Cu3ZnV4O14 (space group P1) by r2SCAN+U → enthalpy of formation -1.88 eV atom⁻¹
ScHf4N4 (space group I4/m) by r2SCAN → enthalpy of formation -1.78 eV atom⁻¹
BaSr3Ti4O12 (space group P4/mmm) by HSE06 → enthalpy of formation -3.26 eV atom⁻¹
tetragonal copper cobaltite (space group I41/amd) by r2SCAN+U → enthalpy of formation -1.10 eV atom⁻¹
monoclinic PrHfF7 (space group P21) by r2SCAN0 → enthalpy of formation -4.34 eV atom⁻¹
orthorhombic Hg3F2 (space group Fdd2) by r2SCAN+D4 → enthalpy of formation -1.04 eV atom⁻¹
monoclinic Sr3Se2S (space group Cc) by r2SCAN+rVV10 → enthalpy of formation -2.04 eV atom⁻¹
orthorhombic Sr2Sn (space group Pnma) by HSE06+D3 → enthalpy of formation -0.78 eV atom⁻¹
tetragonal chromium antimonate (space group I41md) by r2SCAN → enthalpy of formation -1.96 eV atom⁻¹
cubic Gd3Sc5O12 (space group Ia-3d) by r2SCAN → enthalpy of formation -3.72 eV atom⁻¹
cubic Co3Al (space group Fm-3m) by r2SCAN → enthalpy of formation -0.23 eV atom⁻¹
calcite-type aluminium orthoborate (space group R-3c) by HSE06 → enthalpy of formation -2.83 eV atom⁻¹
ZnCoF6 (space group R-3) by r2SCAN → enthalpy of formation -2.11 eV atom⁻¹
chalcopyrite In0.5Ga0.5P by HSE06+D3 → enthalpy of formation -0.39 eV atom⁻¹
Cu2ZnIn2S5 (space group C2221) by HSE06 → enthalpy of formation -0.70 eV atom⁻¹
tetragonal RbBa2Ta3O10 (space group P4/mmm) by r2SCANh → enthalpy of formation -3.17 eV atom⁻¹